First-principles data

According to HSE06 hybrid DFT, interstitial B near the interface of HfO2/SiO2 on Si(001) (model 2) (0.0 Å into the amorphous SiO2 from interface 3, the second interface of SiO2 with HfO2, bonded to 2 O at charge +3, bonded to 2 Hf + 1 O at charge -1) (remark: one site in one model; one charge is only metastable; includes a wider rearrangement of the stack; the defect moves or rebonds away from this site; not converged with the cell's size; its depth differs with its charge; this method missed its lab check; includes rebonding) has an optical (vertical) transition level ε_opt(+2→+1) above the valence band edge of Si of 1.70 eV, a Franck-Condon shift in the final state of the +2 → +1 charge transition of 3.42 eV and a ΔQ between the relaxed geometries of charge states +2 and +1 of 25.0 amu^½ Å.
At the binary-encounter-Bethe (BEB) theory on G0W0 levels//ωB97X-D3(BJ) level, gaseous HfCl2(OMe) (name: dichloro(methoxo)hafnium) (remark: not checked against measurements) shows a Maxwell-averaged electron ionisation rate coefficient ⟨σv⟩ at T_e = 2 eV of 6.5e-16 m³/s, a Maxwell-averaged electron ionisation rate coefficient ⟨σv⟩ at T_e = 3 eV of 4.3e-15 m³/s, a Maxwell-averaged electron ionisation rate coefficient ⟨σv⟩ at T_e = 5 eV of 2.5e-14 m³/s and a Maxwell-averaged electron ionisation rate coefficient ⟨σv⟩ at T_e = 10 eV of 1.2e-13 m³/s.